DFT results

formula, symmetry, functional, remark, result
(0001) hexagonal LaCuSb surface, P6₃/mmc, DFT-r2SCAN, -, surface energy 1.3 J m-2
trigonal Li₅GeS₂, P-3m1, r²SCANh, -, heat of formation -1.2 eV per atom
rhombohedral NaNdS₂, R-3m, DD-RSH-CAM, 4f levels left out, computed difference between the lowest direct and fundamental band gaps (E_dir − Eg) in DD-RSH-CAM 0.69 eV
Cs2Ir5O10, Amm2, DFT-r2SCAN, -, bulk modulus K 55 GPa
(001) monoclinic Pd₂Pt₂Cu₅Au₁₁ surface, C2/m, RPBE, "on (001), next to Au and Cu", "activation barrier Ea for dissociating gaseous O₂ on the surface, calculated with the RPBE functional 1.52 eV; O₂ dissociation TS energy (RPBE) 1.52 eV; dissociative chemisorption energy of O₂ with fragments on neighbouring sites at the RPBE level 0.55 eV"
cubic Cd₃V₂O₈ (cadmium orthovanadate), P4₃32, r²SCAN+U, -, average surface energy γ_avg of the Wulff particle 0.75 J m-2; percentage area of the main crystallographic form in the equilibrium habit 100 %; flatness of the Wulff construction 1; elongation of the Wulff shape 1; sphericity Ψ of the equilibrium particle shape 0.93; energy of formation of a 5 nm nanocrystal -1.879 eV per atom
orthorhombic TlIn₄O₅(OH)Cl₄, Cmc2₁, optB86b-vdW, -, heat of formation -1.4 eV per atom
Si2SeS3, P42/nmc, an optimally tuned hybrid with spin-orbit coupling, -, computed Eg 3.3 eV